crystal & space group & case & theory & remark & result \\
\hline
C2H3AgClN & P21/m & at 1.5 GPa & PET-OMat-S+D3(BJ) (machine-learned potential) & - & min. optical phonon freq. at Γ (imag. as negative) 42.48 cm⁻¹ \\
HfCu$_3$S$_4$ & P-43m, #215 & - & PBEsol+SOC & - & density of electronic states g(E) within roughly 0.2 eV on either side of the Fermi level 1.014 states/eV per atom \\
KRhSe$_2$ & R-3m, #166 & - & GGA-PBEsol & - & B$_0$ 58 GPa \\
Ba$_3$BiO & Pm-3m, #221 & - & GGA-PBEsol & without LO-TO splitting & highest phonon wavenumber at q = 0 (without LO–TO splitting) 215 cm⁻¹ \\